HSE06 ΔSCF on r2SCAN+rVV10 geometries run on amorphous SiO2 with 4.1 OH groups/nm², C atom (bonded to H, 2 C and Mg; one of 6 alike) of intact adsorbed MgCp2, adsorbate coverage of 0.69 per nm² (remark: not checked against measurements; one small patch, and a learned potential made the glass; the surface is metastable, as it has a lower form; partly dissociated, with a bond stretched by over 18%) finished: carbon 1s core-electron binding energy shift (ΔCEBE) relative to the C site bonded to H, 2 C and Mg in a free magnesocene molecule = -0.79 eV